In7AlAs8 (space group F-43m), Ni_In defect, site 4a at 0 0 0 by HSE06 -> (−1/0) CTL above the VBM 0.24 eV, (−1/0) CTL below the CBM 0.45 eV
lithium hexachloroniobate (space group R-3), Ti_Nb defect by r2SCAN+rVV10 with HSE06 band edges (remark: The perfect crystal gains by a distortion that a defect or a carrier set off in another calculation, so it is probably unstable at 0 K, and these numbers are for the undistorted form) -> (0/+1) CTL above the VBM 0.94 eV, (0/+1) CTL below the CBM 2.19 eV, (−1/0) CTL above the VBM 0.94 eV, (−1/0) CTL below the CBM 2.19 eV